{"formula": "W₆Fe₇ mu phase", "case": "(10-14) surface", "xc": "r2SCAN meta-GGA", "surface energy [J/m2]": 3.09}
{"formula": "Si(CN2)2", "sg": "Pn-3m", "case": "(100) surface", "xc": "G0W0@r²SCAN, with the vacuum from r²SCAN", "remark": "a learned potential puts a cut that couldn't be used 0.38 J/m² lower", "electron affinity by G0W0 at the most stable face [eV]": 2.42, "ionisation energy by G0W0 at the most stable face [eV]": 9.41}